Simulation summary

In5AlP4As2 [P3m1, no. 156]; r²SCAN; density: 4.647 g/cm³; mean distance to the nearest neighbour: 2.436 Å; lattice constant a: 4.158 Å; lattice constant c: 20.88 Å; mean distance from the In site to its 4 nearest neighbours: 2.644 Å
Sr2HfZrO6 [Cm, no. 8]; r²SCAN; density: 5.903 g/cm³; mean distance to the nearest neighbour: 2.104 Å; lattice constant b: 3.872 Å; lattice constant c: 6.758 Å; β of the conventional cell: 96.41 °; mean distance from Zr to its 6 nearest neighbours: 2.129 Å
BaCaGeBi [Pmmm, no. 47]; r²SCAN; density: 6.013 g/cm³; mean distance to the nearest neighbour: 3.450 Å; lattice constant a: 4.598 Å; lattice constant b: 5.144 Å; lattice constant c: 5.359 Å; mean distance from the Ge site to its 12 nearest neighbours: 3.565 Å
BaZn2Sn3 [P6/mmm]; r²SCAN; density: 6.473 g/cm³; mean distance to the nearest neighbour: 3.023 Å; lattice constant a: 6.525 Å; lattice constant c: 4.342 Å; mean distance from the Zn site to its 6 nearest neighbours: 2.874 Å
TiCu2Al [Fm-3m, no. 225], -3% uniaxial deformation along [110]; r²SCAN; density: 6.336 g/cm³; mean distance to the nearest neighbour: 2.559 Å; shortest distance from Cu to its first shell of neighbours: 2.556 Å; longest distance from Cu to its first shell of neighbours: 2.608 Å; mean transverse strain: 1.024 %
LaZrSbO6 [P312, no. 149]; r²SCAN; density: 5.688 g/cm³; mean distance to the nearest neighbour: 2.058 Å; lattice constant a: 5.419 Å; lattice constant c: 5.141 Å; mean distance from the Zr site to its 6 nearest neighbours: 2.103 Å
Cd2Mg2STe3 [P3m1]; r²SCAN; density: 4.510 g/cm³; mean distance to the nearest neighbour: 2.704 Å; lattice constant a: 4.469 Å; lattice constant c: 14.65 Å; mean distance from the Mg site to its 4 nearest neighbours: 2.724 Å
B2AsP [R3m, no. 160], (1,1) superlattice; r²SCAN; density: 4.181 g/cm³; mean distance to the nearest neighbour: 1.986 Å; lattice constant a: 3.296 Å; lattice constant c: 16.15 Å; mean distance from P to its 4 nearest neighbours: 1.991 Å; mean distance from As to its 4 nearest neighbours: 2.046 Å